Calculated properties

vdW stack of 4 MoSe2 monolayers in AbA/BcB/AbA/BaB registry, stacking listed bottom to top, anions in uppercase | r²SCAN+rVV10 | vdW gap d_vdW between layers 1 and 2 from the bottom (atomic plane to atomic plane): 3.253 angstrom | vdW gap d_vdW between layers 2 and 3 from the bottom (atomic plane to atomic plane): 3.246 angstrom | vdW gap d_vdW between layers 3 and 4 from the bottom (atomic plane to atomic plane): 3.255 angstrom
stack of MoSe2, MoSe2 and WSe2 (bottom to top) in AbA BaB CbC stacking, stacking listed bottom to top, anions in uppercase, layers strained to a common in-plane lattice constant | DFT-LDA (remark: not checked against measurements) | vdW gap d_vdW between layers 1 and 2 from the bottom (atomic plane to atomic plane): 3.047 angstrom | vdW gap d_vdW between layers 2 and 3 from the bottom (atomic plane to atomic plane): 3.059 angstrom
AbA BaB AbA BaB AbA stacking polytype of 5-layer MoS2, stacking listed bottom to top, anions in uppercase | r²SCAN+rVV10 | vdW gap d_vdW between layers 1 and 2 from the bottom (atomic plane to atomic plane): 3.115 angstrom | vdW gap d_vdW between layers 2 and 3 from the bottom (atomic plane to atomic plane): 3.107 angstrom | vdW gap d_vdW between layers 3 and 4 from the bottom (atomic plane to atomic plane): 3.107 angstrom | vdW gap d_vdW between layers 4 and 5 from the bottom (atomic plane to atomic plane): 3.115 angstrom
5-layer stack of BN in Ab Bc Cb Bc Ab stacking, stacking listed bottom to top, anions in uppercase | r²SCAN+rVV10 | vdW gap d_vdW between layers 1 and 2 from the bottom (atomic plane to atomic plane): 3.278 angstrom | vdW gap d_vdW between layers 2 and 3 from the bottom (atomic plane to atomic plane): 3.272 angstrom | vdW gap d_vdW between layers 3 and 4 from the bottom (atomic plane to atomic plane): 3.272 angstrom | vdW gap d_vdW between layers 4 and 5 from the bottom (atomic plane to atomic plane): 3.278 angstrom
5-layer stack of WSe2 in AbA BcB CbC AcA CbC stacking, stacking listed bottom to top, anions in uppercase | r²SCAN+rVV10 | vdW gap d_vdW between layers 1 and 2 from the bottom (atomic plane to atomic plane): 3.279 angstrom | vdW gap d_vdW between layers 2 and 3 from the bottom (atomic plane to atomic plane): 3.258 angstrom | vdW gap d_vdW between layers 3 and 4 from the bottom (atomic plane to atomic plane): 3.273 angstrom | vdW gap d_vdW between layers 4 and 5 from the bottom (atomic plane to atomic plane): 3.281 angstrom
5-layer stack of GaSe in AbbA BccB AbbA BccB AbbA stacking, stacking listed bottom to top, anions in uppercase | rev-vdW-DF2 (remark: not checked against measurements) | vdW gap d_vdW between layers 1 and 2 from the bottom (atomic plane to atomic plane): 3.219 angstrom | vdW gap d_vdW between layers 2 and 3 from the bottom (atomic plane to atomic plane): 3.214 angstrom | vdW gap d_vdW between layers 3 and 4 from the bottom (atomic plane to atomic plane): 3.214 angstrom | vdW gap d_vdW between layers 4 and 5 from the bottom (atomic plane to atomic plane): 3.219 angstrom
5-layer stack of WS2 in AbA BcB CbC BaB AbA stacking, stacking listed bottom to top, anions in uppercase | optB86b-vdW (remark: not checked against measurements) | vdW gap d_vdW between layers 1 and 2 from the bottom (atomic plane to atomic plane): 3.067 angstrom | vdW gap d_vdW between layers 2 and 3 from the bottom (atomic plane to atomic plane): 3.074 angstrom | vdW gap d_vdW between layers 3 and 4 from the bottom (atomic plane to atomic plane): 3.066 angstrom | vdW gap d_vdW between layers 4 and 5 from the bottom (atomic plane to atomic plane): 3.075 angstrom
3-monolayer-thick InSe film stacked AbbA/BccB/CaaC from bottom to top, stacking listed bottom to top, anions in uppercase | r²SCAN+rVV10 | vdW gap d_vdW between layers 1 and 2 from the bottom (atomic plane to atomic plane): 3.125 angstrom | vdW gap d_vdW between layers 2 and 3 from the bottom (atomic plane to atomic plane): 3.125 angstrom
stack of MoS2, MoS2 and WS2 (bottom to top) in AbA BcB CbC stacking, stacking listed bottom to top, anions in uppercase, layers strained to a common in-plane lattice constant | rev-vdW-DF2 (remark: not checked against measurements) | vdW gap d_vdW between layers 1 and 2 from the bottom (atomic plane to atomic plane): 3.017 angstrom | vdW gap d_vdW between layers 2 and 3 from the bottom (atomic plane to atomic plane): 3.050 angstrom
a stack of α-In2Se3-type Ga2Se3 (fourfold side down), α-In2Se3-type Ga2Se3 (fourfold side up) and α-In2Se3-type Ga2Se3 (fourfold side up) (bottom to top) in AbBcA BaCcB CbAaC stacking, sites lettered from the bottom, anions in capitals | rev-vdW-DF2 (remark: not checked against measurements; rough, as the gap is nearly or fully closed) | vdW gap d_vdW between layers 1 and 2 from the bottom (atomic plane to atomic plane): 3.085 angstrom | vdW gap d_vdW between layers 2 and 3 from the bottom (atomic plane to atomic plane): 3.203 angstrom
5-layer stack of H-MoTe2 in AbA CaC AbA CaC AbA stacking, stacking listed bottom to top, anions in uppercase | DFT-LDA (remark: not checked against measurements) | vdW gap d_vdW between layers 1 and 2 from the bottom (atomic plane to atomic plane): 3.335 angstrom | vdW gap d_vdW between layers 2 and 3 from the bottom (atomic plane to atomic plane): 3.343 angstrom | vdW gap d_vdW between layers 3 and 4 from the bottom (atomic plane to atomic plane): 3.343 angstrom | vdW gap d_vdW between layers 4 and 5 from the bottom (atomic plane to atomic plane): 3.335 angstrom
4-layer stack of MoSi2N4 in AbBcBbA BcCaCcB CaAbAaC AbBcBbA stacking, stacking listed bottom to top, anions in uppercase | r²SCAN+rVV10 | vdW gap d_vdW between layers 1 and 2 from the bottom (atomic plane to atomic plane): 2.991 angstrom | vdW gap d_vdW between layers 2 and 3 from the bottom (atomic plane to atomic plane): 2.988 angstrom | vdW gap d_vdW between layers 3 and 4 from the bottom (atomic plane to atomic plane): 2.991 angstrom
a 3-layer stack of GaS in AbbA CaaC AbbA stacking, sites lettered from the bottom, anions in capitals | r²SCAN+rVV10 | vdW gap d_vdW between layers 1 and 2 from the bottom (atomic plane to atomic plane): 3.189 angstrom | vdW gap d_vdW between layers 2 and 3 from the bottom (atomic plane to atomic plane): 3.189 angstrom
stack of α-In2Se3-type In2S3 (fourfold side up), α-In2Se3-type In2S3 (fourfold side up) and α-In2Se3-type In2S3 (fourfold side down) (bottom to top) in AcBbA BaCcB CaAbC stacking, stacking listed bottom to top, anions in uppercase | optB86b-vdW (remark: not checked against measurements; rough, as the gap is nearly or fully closed) | vdW gap d_vdW between layers 1 and 2 from the bottom (atomic plane to atomic plane): 2.975 angstrom | vdW gap d_vdW between layers 2 and 3 from the bottom (atomic plane to atomic plane): 2.954 angstrom